Computed values

PBEsol run on ordered SnSe₀.₂Te₀.₈ [R-3m] finished: atomic volume = 30.1 Å^3/atom
r2SCAN+D3(BJ) run on C₆H₄BCl₃N₂S [C2/m] finished: calculated lowest direct bandgap = 2.176 eV
PBEsol run on RuNiCu₅Al [Pmm2] finished: D(E) averaged from about 0.2 eV below to about 0.2 eV above E_F = 0.758 states/eV per atom
BLYP run on Sr₄BiBr₅ [C2/m] finished: ΔE_f = -2.10 eV/atom
PBEsol run on fcc tin finished: D(E) averaged from about 0.2 eV below to about 0.2 eV above E_F = 0.526 states/eV per atom, average v_F = 15.11 10⁵ m/s
r²SCAN run on La₂Hg₆SiGe [Amm2], on the lattice of La2Zn6SiGe finished: D(E) averaged from about 0.2 eV below to about 0.2 eV above E_F = 0.218 states/eV per atom
AM05 run on PbGeSeO₆ [P312] finished: atomic volume = 12.9 Å^3/atom
rSCAN run on MoCoIrGe [F-43m] finished: ΔE_f = 0.01 eV/atom